First-principles data

Formula, Space group, Case, Functional, Remark, Result
MgHg₂Be₂Te₅, "I4̄m2, tetragonal", -, B3LYP, -, computed direct band gap 2.001 eV
Ga₂Te₂ClBr, "Cm, monoclinic", on the lattice of Al2Te2ClBr, r2SCAN+rVV10+SOC, -, computed direct band gap 1.468 eV
Ti₂RuNiBi₂, "I4̄2d, tetragonal", -, BLYP, doubtful: it includes the strain energy of another functional's geometry, ΔE_f -0.14 eV per atom
Ca2RuAu3O6, C2/m, -, DFT (PBEsol), doubtful, volume per atom 14.5 A^3/atom
COSe, R3m, on the lattice of COS, r2SCAN+D3(BJ), -, single-crystal elastic constant C33 58.80 GPa; single-crystal elastic constant C44 4.11 GPa; Poisson's ratio (Voigt–Reuss–Hill average) 0.278
HfZrPt₂Pd₄, "P4/mmm, tetragonal", +0.8% biaxial strain in the (110) plane, DFT (r2SCAN), "doubtful: the average over energy may be far from the value at the Fermi level itself, and can even change the other way", average DOS within approximately ±0.2 eV of the Fermi level 0.264 states/eV per atom
CaRuFeP₂, "I4̄m2, tetragonal", -, hybrid DFT (HSE06), -, average DOS within approximately ±0.2 eV of the Fermi level 0.221 states/eV per atom
YMnCuP2, I-4m2, -, MACE-MPA-0 (machine-learned potential), not the ground state, single-crystal elastic constant C44 56.82 GPa; Poisson's ratio (Voigt–Reuss–Hill average) 0.259; longitudinal wave velocity of the polycrystalline aggregate 5.240 km/s; polycrystalline transverse sound velocity 2.989 km/s; Debye temperature Θ_D from the average sound velocity 402.8 K